First-principles data

crystal  symmetry  case  method  result
Hf₃B₄  Immm  under an applied pressure of 5 GPa  HSE  density of states within about 0.2 eV of the Fermi level 0.204 states/eV per atom
iridium monosilicide  P2₁/c  ε_biax = +2.4% in the (001) plane, all other strains zero  GGA-PBEsol  computed band gap 0.00 eV
AgSn  Pm3̄m  -  r²SCAN  energy of formation 0.21 eV/atom
Sc7P3  P63mc  -  LDA  density of states within about 0.4 eV of the Fermi level 1.058 states/eV per atom